{"compound": "Cu(001) on top of HfC(001)", "method": "r²SCAN+rVV10", "W_sep [J m⁻²]": 2.53, "Wad (capped at 2γ_metal) [J m⁻²]": 2.53, "wetting angle θ [degrees]": 75, "equilibrium interfacial distance d0 [Å]": 2.10}